{"compound": "TiSi", "space_group": "Pnma", "system": "interstitial Si, in an open site, not as a dumbbell, lowest such form found", "method": "PBEsol + dilute-defect thermodynamics with r²SCAN vibrations", "remark": "not checked against measurements", "log10 c_eq (per lattice site) at 400 °C, stoichiometric composition": -29.0, "base-10 logarithm of the equilibrium number of defects per lattice site at 400 °C in off-stoichiometric material with 0.2 at.% excess silicon": -19.1, "base-10 logarithm of the equilibrium number of defects per lattice site at 400 °C in off-stoichiometric material with 0.2 at.% excess titanium": -39.3}